| Crystal | Space group | Functional | Formation energy [eV/atom] |
|---|---|---|---|
| CsRu(SO4)2 | C2/m, monoclinic | r²SCAN | -1.5 |
| NaCaZnScSi4O12 | C2, monoclinic | r²SCAN | -3.0 |
| Hf2Cu2Ga3 | C2/m | r²SCAN | -0.4 |
| Y6CuSe3S2 | C2/m, monoclinic | r²SCAN | -1.8 |
| Cr2CoGe | F-43m, cubic | r²SCAN | 0.0 |
| C12H10CuN6O3 | P-1 | r²SCAN+rVV10 | -0.1 |
| SrSeF6 | R-3m | r²SCAN | -2.6 |
| Hf2Ni3AuAl2 | P3m1 | r²SCAN | -0.6 |
| Ti4Nb2Mo | P-1, triclinic | r²SCAN | 0.0 |
| FeRh3Ir4 | C2/m, monoclinic | r²SCAN | -0.1 |
| CaRh3Ge6 | Cmcm | r²SCAN | -0.4 |
| Sr2Pd3AuSi4 | P-4m2 | r²SCAN | -0.7 |